First-principles data

| formula | symmetry | system | functional | remark | calculated widest gap in the density of states around EF [eV] | calculated energy separation between the highest filled and lowest empty states [eV] | measured |
|---|---|---|---|---|---|---|---|
| MgZnSeTe | R3m | - | vdW-DF3-opt2 | - | 1.457 | 1.457 | - |
| O7 Sr2 Ta2 | C2/m, no. 12 | substitutional S on the O site (3-fold site), 1 out of 21 | HSE06 | - | 4.931 | 4.931 | undoped O7 Sr2 Ta2 (Cmcm): band gap = 4.6 eV (powder) |
| zinc-blende GaP | - | substitutional Na on the Ga site, x_Na = 12.5% | HISS | - | 2.064 | 2.064 | undoped GaP (sphalerite, F-43m): band gap = 2.24 eV (298 K) |
| Na2 Sb1 Sc1 Se4 | P2/m, no. 10 | substitutional Sn on the Sb site, 1 out of 4 | TASK | doubtful: the moment doesn't fit the electron count, so bands are partly filled on this k-mesh | 1.236 | 0.000 | - |